ZrTi2Ni4As4 (Pm), electrons by r2SCAN with spin–orbit coupling (remark: The undoped crystal's own electrons and holes change the coefficient by 10 μV/K or more up to 10²¹ per cm³ at 300 K, up to 10²¹ at 600 K and up to 10²¹ at 900 K, and the second set's often at heavier doping and lower temperature too. Those values hang on the overlap, and on giving electrons and holes the same relaxation time. r2SCAN can close a real gap. HSE06 gives these bands no gap) -> Seebeck coefficient at 900 K (doping 1e+18 per cm³) -2 μV/K, Seebeck coefficient at 900 K (doping 1e+19 per cm³) -2 μV/K, Seebeck coefficient at 900 K (doping 1e+20 per cm³) -4 μV/K, Seebeck coefficient at 900 K (doping 1e+21 per cm³) -22 μV/K
La2Pd2Ag (P4/mbm) by DFT-r2SCAN -> electron phonon coupling lambda 0.61, three lowest branches share of lambda 20 %, superconducting temperature 1.4 K, superconducting temperature anisotropic 1.9 K, superconducting temperature by McMillan's formula 1.5 K, superconducting temperature by Allen and Dynes formula 1.6 K
BiCoSbO6 (P42nm) by r2SCAN+U -> rms displacement at 298 K (Bi, c) 0.051 Å, rms displacement at 298 K (Bi, perpendicular to c) 0.060 Å, rms displacement at 298 K (Co, c) 0.057 Å, rms displacement at 298 K (Co, perpendicular to c) 0.073 Å, rms displacement at 298 K (Sb, c) 0.050 Å, rms displacement at 298 K (Sb, perpendicular to c) 0.058 Å
AgNiO(AsO4) (P-1) by r2SCAN+U and HSE06 -> highest polar longitudinal frequency 888 cm-1
MgCo2SbO6 (R3), at 600 K by r2SCAN+U -> lattice thermal conductivity within one 100 nm grain (a) 4.8 W/(m K), lattice thermal conductivity within one 100 nm grain (b) 4.8 W/(m K), lattice thermal conductivity within one 100 nm grain (c) 3.3 W/(m K)
BeAl2SiN4 (I-42m) by DFT-r2SCAN -> percent change of axes for 1 percent of volume (a) 0.36, percent change of axes for 1 percent of volume (c) 0.29
CsSmS2 (R-3m), hole carriers by r2SCAN with spin–orbit coupling -> Seebeck coefficient at 600 K (doping 1e+18 per cm³) 680 μV/K, Seebeck coefficient at 600 K (doping 1e+19 per cm³) 483 μV/K, Seebeck coefficient at 600 K (doping 1e+20 per cm³) 295 μV/K, Seebeck coefficient at 600 K (doping 1e+21 per cm³) 153 μV/K
SrV3O7 (Pmmn) by PBEsol+U -> static dielectric constant 8.5
Ti4BN2 (Cmcm) by DFT-r2SCAN -> phonon energy below which half of the resistivity at 77 K lies 21 meV
SrGaSbO (P63mc), n-type conduction by r2SCAN with spin–orbit coupling -> Seebeck coefficient at 600 K (doping 1e+18 per cm³) -631 μV/K, Seebeck coefficient at 600 K (doping 1e+19 per cm³) -434 μV/K, Seebeck coefficient at 600 K (doping 1e+20 per cm³) -243 μV/K, Seebeck coefficient at 600 K (doping 1e+21 per cm³) -88 μV/K
silicon(IV) selenide (I-42d) by r2SCAN+rVV10 -> highest phonon frequency 495 cm-1, highest longitudinal phonon frequency at gamma 467 cm-1, mean phonon frequency 219 cm-1, Debye temperature of the mean phonon frequency 420 K, widest phonon gap 115 cm-1, zero point energy 40.7 meV/atom
Ba2Bi2O5 (P21/c), O 1s by DFT-HSE06 -> binding energy from the valence band top 526.82 eV
tetragonal potassium azide, n-type conduction by r2SCAN with spin–orbit coupling -> Seebeck coefficient at 900 K (doping 1e+18 per cm³) -719 μV/K, Seebeck coefficient at 900 K (doping 1e+19 per cm³) -521 μV/K, Seebeck coefficient at 900 K (doping 1e+20 per cm³) -328 μV/K, Seebeck coefficient at 900 K (doping 1e+21 per cm³) -162 μV/K
SrAu2S4 (I41/a) by DFT-r2SCAN -> highest polar longitudinal frequency 360 cm-1
CeHf7O16 (P-1), T = 300 K by DFT-r2SCAN -> lattice thermal conductivity within one 100 nm grain (a) 4.1 W/(m K), lattice thermal conductivity within one 100 nm grain (b) 3.9 W/(m K), lattice thermal conductivity within one 100 nm grain (c) 3.6 W/(m K)
AgCu2SbS4 (I-42m) by DFT-r2SCAN -> rms displacement along one axis at 298 K (Ag) 0.163 Å, rms displacement along one axis at 298 K (Cu) 0.143 Å, rms displacement along one axis at 298 K (Sb) 0.097 Å, rms displacement along one axis at 298 K (S) 0.113 Å
emplectite (BiCuS2) by r2SCAN with spin–orbit coupling (remark: The undoped crystal's own electrons and holes change the coefficient by 10 μV/K or more up to 10¹⁹ per cm³ at 600 K and up to 10²⁰ at 900 K, and the second set's often at heavier doping and lower temperature too. Those values, of which some even have their sign reversed, hang on the gap, and on giving electrons and holes the same relaxation time. r2SCAN usually makes a gap too narrow. HSE06 gives these bands a gap of 1.07 eV) -> undoped Seebeck coefficient (a, 300 K) -625 μV/K, undoped Seebeck coefficient (a, 600 K) -395 μV/K, undoped Seebeck coefficient (a, 900 K) -297 μV/K, undoped Seebeck coefficient (b, 300 K) -391 μV/K, undoped Seebeck coefficient (b, 600 K) -56 μV/K, undoped Seebeck coefficient (b, 900 K) 33 μV/K
Ti3O3N2 (Cmcm) by DFT-r2SCAN -> static dielectric constant 39.6
Ba2Cr3As2O2 (I4/mmm) by DFT-r2SCAN -> rms displacement at 298 K (O, c) 0.113 Å, rms displacement at 298 K (O, perpendicular to c) 0.076 Å
AgInTeS (I212121) by DFT-HSE06 -> electronic permittivity 7.33, refractive index 2.71, birefringence 0.030, reflectance below the gap 0.212, electronic polarisability 18.4 Å³ per formula unit
NiCu3 (Pm-3m), T = 300 K by DFT-r2SCAN -> cubic forces at classical thermal displacements percent of harmonic 18, four phonon percent of heat carrying phonons scattering 14, tunnelling percent of conductivity 2
MgCo2Mn2O8 (Imm2) by r2SCAN+U and HSE06 -> largest longitudinal e 0.33 C/m², largest longitudinal d 1.8 pC/N, largest shear d 3.4 pC/N, size of hydrostatic d 0.2 pC/N, largest longitudinal g 21.1 mV m/N, largest thickness coupling k2 0.4 %
PbTiO4 (I41md), holes by r2SCAN with spin–orbit coupling -> Seebeck coefficient at 900 K (doping 1e+18 per cm³) 734 μV/K, Seebeck coefficient at 900 K (doping 1e+19 per cm³) 537 μV/K, Seebeck coefficient at 900 K (doping 1e+20 per cm³) 341 μV/K, Seebeck coefficient at 900 K (doping 1e+21 per cm³) 166 μV/K
Ni9O10 (P-1), T = 300 K by r2SCAN+U -> lattice thermal conductivity within one 100 nm grain (a) 7.9 W/(m K), lattice thermal conductivity within one 100 nm grain (b) 8.0 W/(m K), lattice thermal conductivity within one 100 nm grain (c) 6.6 W/(m K)